{"formula": "WC-type MoN", "sg": "P-6m2", "case": "(11-20) surface, 8.5 Å film", "xc": "PET-OMAD-S (machine-learned potential)", "γ_surf [J/m2]": 2.08}
{"formula": "WMoSi4", "sg": "P4/mmm", "case": "(110) facet, 9.0 Å thick", "xc": "DFT (LDA)", "γ_surf [J/m2]": 2.54}
{"formula": "Ir2GeSi", "sg": "P21", "case": "(100) surface, 14.5 Å film", "xc": "SevenNet-l3i5 (machine-learned potential)", "γ_surf [J/m2]": 1.01}
{"formula": "Heusler LuCu2In", "sg": "Fm-3m", "case": "(110) facet, 4.6 Å thick", "xc": "DFT (PBE)", "γ_surf [J/m2]": 1.18}
{"formula": "CoPt3Ni2", "sg": "P4/mmm", "case": "(110) facet, 3.8 Å thick", "xc": "PET-OMat-S (machine-learned potential)", "γ_surf [J/m2]": 2.10}
{"formula": "Pd2GeSi", "sg": "Pmma", "case": "(100) facet, 4.9 Å thick", "xc": "DFT (PBEsol)", "remark": "doubtful: it includes the strain energy of another functional's geometry", "γ_surf [J/m2]": 1.01}
{"formula": "PtAu", "sg": "R-3m", "case": "(10-10) facet, 4.9 Å thick", "xc": "PET-OMat-S (machine-learned potential)", "γ_surf [J/m2]": 1.19}
{"formula": "W3Ag", "sg": "Cmmm", "case": "(010) facet, 8.8 Å thick", "xc": "EAM (force field)", "γ_surf [J/m2]": 2.03}
{"formula": "TaGe2", "sg": "P6222", "case": "(0001) surface, 9.0 Å film", "xc": "PET-MAD-S 1.6 (machine-learned potential)", "γ_surf [J/m2]": 1.68}
{"formula": "CoCuTe4", "sg": "P21/c", "case": "(001) surface, 6.3 Å film", "xc": "vdW-DF", "remark": "doubtful: it includes the strain energy of another functional's geometry", "γ_surf [J/m2]": 0.18}
{"formula": "ScTaFe", "sg": "Fmmm", "case": "(110) facet, 4.5 Å thick", "xc": "MACE-MPA-0 (machine-learned potential)", "γ_surf [J/m2]": 1.73}
{"formula": "Pb4SSeTe2", "sg": "C2/m", "case": "(010) facet, 4.4 Å thick", "xc": "DFT (PBEsol)", "γ_surf [J/m2]": 0.26}
{"formula": "Fe2TeO6", "sg": "P42/mnm", "case": "(001) surface, 17.9 Å film", "xc": "PET-OMat-S (machine-learned potential)", "remark": "not the ground state", "γ_surf [J/m2]": 1.28}
{"formula": "MnFeNi2", "sg": "I-4m2", "case": "(100) facet, 5.3 Å thick", "xc": "PET-OMat-S (machine-learned potential)", "γ_surf [J/m2]": 2.29}
{"formula": "epsilon-dititanium nitride", "case": "(001) facet, 7.6 Å thick", "xc": "DFT (PBEsol)", "remark": "doubtful: it includes the strain energy of another functional's geometry", "γ_surf [J/m2]": 3.09}
{"formula": "CuAlTe2 (copper aluminum ditelluride)", "sg": "R-3m", "case": "(11-20) facet, 4.0 Å thick", "xc": "DFT (PBEsol)", "γ_surf [J/m2]": 0.22}
{"formula": "γ''-iron mononitride", "case": "(110) facet, 9.0 Å thick", "xc": "PET-OMat-S (machine-learned potential)", "γ_surf [J/m2]": 1.36}
{"formula": "InAlPAs", "sg": "R3m", "case": "(11-20) facet, 4.1 Å thick", "xc": "PBEsol+D3", "remark": "doubtful: it includes the strain energy of another functional's geometry", "γ_surf [J/m2]": 0.72}
{"formula": "LaPtNiSi2", "sg": "I4mm", "case": "(100) facet, 6.3 Å thick", "xc": "DFT (PBEsol)", "γ_surf [J/m2]": 1.52}
{"formula": "In3AsP2", "sg": "P4mm", "case": "(110) facet, 11.3 Å thick", "xc": "DFT (r2SCAN)", "γ_surf [J/m2]": 0.39}
{"formula": "ZnSnN2 (zinc tin nitride)", "sg": "R3m", "case": "(11-20) facet, 6.8 Å thick", "xc": "PET-OMat-S (machine-learned potential)", "γ_surf [J/m2]": 1.21}
{"formula": "TiNbC2", "sg": "R-3m", "case": "(11-20) facet, 7.7 Å thick", "xc": "DFT (PBEsol)", "γ_surf [J/m2]": 3.68}
{"formula": "Sc2CN", "sg": "P4/mmm", "case": "(110) facet, 9.2 Å thick", "xc": "DFT (PBE)", "γ_surf [J/m2]": 1.22}
{"formula": "KBiS2 (potassium bismuth sulfide)", "sg": "R-3m", "case": "(10-10) facet, 6.0 Å thick", "xc": "PBE+D3", "remark": "doubtful: it includes the strain energy of another functional's geometry", "γ_surf [J/m2]": 0.98}
{"formula": "antifluorite sodium selenide", "case": "(110) facet, 4.8 Å thick", "xc": "DFT (LDA)", "γ_surf [J/m2]": 0.42}
{"formula": "B20 MnSi", "sg": "P213", "case": "(001) surface, 8.9 Å film", "xc": "WC", "remark": "doubtful: it includes the strain energy of another functional's geometry", "γ_surf [J/m2]": 2.40}
{"formula": "diaspore (HAlO2)", "case": "(010) facet, 4.3 Å thick", "xc": "MACE-MPA-0 (machine-learned potential)", "γ_surf [J/m2]": 1.40, "expt.": "HAlO2 (boehmite, Cmcm): mean surface energy 0.5 J/m² (surface enthalpy)"}
{"formula": "CoFe", "sg": "Imma", "case": "(001) facet, 15.9 Å thick", "xc": "DFT (PBE)", "remark": "doubtful: it includes the strain energy of another functional's geometry", "γ_surf [J/m2]": 2.24}
{"formula": "anatase TiO2", "sg": "I41/amd", "case": "(110) surface, 6.7 Å film", "xc": "Buckingham (force field)", "γ_surf [J/m2]": 2.22, "expt.": "TiO2 (anatase, I41/amd): mean surface energy 0.7 J/m²"}
{"formula": "Ta2BP", "sg": "R-3m", "case": "(11-20) facet, 6.7 Å thick", "xc": "revPBE", "remark": "doubtful: it includes the strain energy of another functional's geometry", "γ_surf [J/m2]": 2.36}
{"formula": "YPb2TaO6", "sg": "Amm2", "case": "(010) facet, 9.3 Å thick", "xc": "DFT (r2SCAN)", "remark": "doubtful: it includes the strain energy of another functional's geometry", "γ_surf [J/m2]": 0.88}
{"formula": "Al2PAs", "sg": "R-3m", "case": "(11-20) facet, 12.7 Å thick", "xc": "DFT (PBE)", "γ_surf [J/m2]": 0.76}